{"compound": "InAlN2", "space_group": "R-3m", "method": "GW (G0W0 from PBE)", "computed band gap [eV]": 2.58, "lab value": "Al0.5In0.5N (alloy, wurtzite, P63mc): optical gap = 2.56 eV (film, sputtered on sapphire, degenerate n-type 10^20-10^21 cm-3, Burstein-Moss shifted)"}
{"compound": "InGaScAlSe6", "space_group": "Cm", "method": "DFT (PBE)", "volume [Å³/atom]": 24.3}
{"compound": "Zn4SeO7", "space_group": "F-43m", "method": "DFT-LDA", "formation energy [eV/atom]": -1.27}
{"compound": "AlSbO4", "space_group": "P3221", "method": "PBE0@PBE", "computed band gap [eV]": 5.27}
{"compound": "ZrSi5N8", "space_group": "Pm", "method": "GFN1-xTB (tight binding)", "transverse speed of sound in a polycrystal [km/s]": 3.931, "elastic Debye temperature [K]": 574.3}
{"compound": "GeSb2Se2Te2", "space_group": "Imm2", "method": "DFT-LDA", "remark": "doubtful: it includes the strain energy of another functional's geometry", "formation energy [eV/atom]": -0.05}
{"compound": "ordered Ga0.5Al0.5P", "space_group": "Pmn21", "method": "MACE-MPA-0+D3(BJ) (machine-learned potential)", "formation energy [eV/atom]": -0.49}
{"compound": "cubic perovskite CsMgF3", "system": "+3% axial strain in the [111] direction", "method": "DFT (PBEsol)", "remark": "doubtful", "hole mass (harmonic mean over directions) [m_e]": 1.257}
{"compound": "WSeTe", "system": "two-dimensional crystal", "method": "HSE06 hybrid DFT", "electron affinity [eV]": 3.20}
{"compound": "GaCl3", "system": "two-dimensional crystal", "method": "DFT (PBEsol)", "mean distance to the nearest neighbour [Å]": 2.366, "height between the outermost atoms [Å]": 2.717, "lattice constant a [Å]": 6.020, "mean distance from the Ga site to its 6 nearest neighbours [Å]": 2.366}
{"compound": "ordered Ga0.5Al0.5Sb", "space_group": "P3m1", "method": "DFT-LDA", "bulk modulus [GPa]": 56}
{"compound": "TiTaWSi6", "space_group": "P2", "system": "+3% axial strain in the [001] direction", "method": "DFT (PBEsol)", "volume [Å³/atom]": 14.1}
{"compound": "VAl5", "space_group": "R-3c", "system": "+2% biaxial strain in the (0001) plane", "method": "DFT (PBE)", "lattice constant a [Å]": 5.043, "lattice constant c [Å]": 25.84, "density [g/cm³]": 3.253, "mean distance to the nearest neighbour [Å]": 2.707, "shortest distance from Al to its first shell of neighbours [Å]": 2.697, "longest distance from Al to its first shell of neighbours [Å]": 3.125}
{"compound": "Zn3Sc2O6", "space_group": "R3m", "system": "at the lattice parameters of Zn3In2O6", "method": "r2SCAN meta-GGA", "computed band gap [eV]": 2.40}
{"compound": "ZrSi", "space_group": "P63/mmc", "system": "+1.6% (0001) biaxial strain, out-of-plane dimension fixed", "method": "r2SCAN meta-GGA", "remark": "doubtful: the k-mesh, or the interpolation on it, may be too coarse", "density of states within about 0.2 eV of the Fermi level [states/eV per atom]": 0.285, "mean Fermi velocity [10⁵ m/s]": 5.089}
{"compound": "HfZrTi2N4", "space_group": "Pmmm", "system": "+1.6% (010) biaxial strain", "method": "PW91", "density of states within about 0.2 eV of the Fermi level [states/eV per atom]": 0.431}
{"compound": "GeSi2C2", "space_group": "R3m", "system": "at 1 gigapascals", "method": "rev-vdW-DF2", "volume [Å³/atom]": 12.6}
{"compound": "ordered SnS0.5Se0.5", "system": "two-dimensional crystal, uniaxially strained in-plane by +3.2%, normal to a shortest lattice vector, remaining dimensions unchanged", "method": "HSE06@PBE", "ionization potential [eV]": 4.78}
{"compound": "GeSc2Te4", "space_group": "I-4m2", "method": "MACE-MPA-0 (machine-learned potential)", "lowest optical phonon at the zone centre (negative if imaginary) [cm⁻¹]": -42.93}
{"compound": "ZrH4", "space_group": "Cmcm", "method": "r2SCAN meta-GGA", "remark": "doubtful: it includes the strain energy of another functional's geometry", "formation energy [eV/atom]": -0.22}
{"compound": "Sc3SbSe3Te3", "space_group": "Pm", "method": "PBE+D3(BJ)", "volume [Å³/atom]": 26.9}
{"compound": "Fe3Co2Pt", "space_group": "P4/mmm", "method": "optB88-vdW", "remark": "doubtful: it includes the strain energy of another functional's geometry", "formation energy [eV/atom]": -0.06}
{"compound": "HfN", "space_group": "F-43m", "system": "+1.2% (001) biaxial strain", "method": "DFT (PBEsol)", "density [g/cm³]": 10.96, "mean distance to the nearest neighbour [Å]": 2.116, "shortest distance from Hf to its first shell of neighbours [Å]": 2.116, "longest distance from Hf to its first shell of neighbours [Å]": 2.116, "strain normal to the (001) plane [%]": -1.212, "lab value": "unstrained HfN (Fm-3m): density = 14 g/cm³"}
{"compound": "Ge5Si", "space_group": "Imm2", "system": "-0.5% (001) biaxial strain", "method": "SevenNet-0 (machine-learned potential)", "volume [Å³/atom]": 22.9}
{"compound": "CdS", "space_group": "P63mc", "method": "r2SCAN meta-GGA", "density [g/cm³]": 4.700, "mean distance to the nearest neighbour [Å]": 2.549, "lattice constant a [Å]": 4.167, "lattice constant c [Å]": 13.58, "mean distance from the Cd site to its 4 nearest neighbours [Å]": 2.550, "lab value": "CdS (wurtzite, zincblende): density = 4.82 g/cm³ (300 K)"}
{"compound": "Ta4AsBr", "space_group": "P4mm", "method": "MACE-MPA-0 (machine-learned potential)", "elastic constant C11 [GPa]": 142.7, "elastic constant C12 [GPa]": 33.63, "elastic constant C13 [GPa]": 6.78, "elastic constant C33 [GPa]": 12.48, "elastic constant C44 [GPa]": -0.84}
{"compound": "Ge4Si3C", "space_group": "Cm", "system": "-1.2% (001) biaxial strain", "method": "DFT (PBEsol)", "density of states within about 0.2 eV of the Fermi level [states/eV per atom]": 0.127, "energy relative to the unstrained cell [meV/atom]": 2.995, "mean in-plane stress, positive in tension [GPa]": -2.100}
{"compound": "AlBAs2", "space_group": "C2/m", "method": "rev-vdW-DF2", "volume [Å³/atom]": 18.4}
{"compound": "SnZnO2", "space_group": "P4mm", "method": "HSE06@PBE", "computed band gap [eV]": 2.22}
{"compound": "ordered Si0.5Ge0.5", "space_group": "Cm", "system": "at 1 gigapascals", "method": "DFT (PBE)", "volume [Å³/atom]": 22.7}
{"compound": "GaAl5As6", "space_group": "Cm", "system": "+2% axial strain in the [100] direction", "method": "DFT (PBE)", "longest distance from Ga to its first shell of neighbours [Å]": 2.522, "mean transverse strain [%]": -0.500}
{"compound": "BN", "space_group": "P63/mmc", "system": "+1% (0001) biaxial strain, out-of-plane dimension fixed", "method": "non-SCC DFTB+LJ (tight binding)", "remark": "doubtful", "hole mass (harmonic mean over directions) [m_e]": 1.008}